r²SCAN predicts that interstitial O at the asymmetric 53° (12 -10 -2 3)/(-4 -6 10 13) grain boundary in hcp Ru (MLIP stability rank 2/161 (rank 1 most stable), solute coverage 0.77 atoms/nm²) has a minimum O-Ru internuclear distance of 2.00 Å, a Q_Bader of solute O of -0.98 e and a Voronoi volume of the O solute of 12.2 Å3.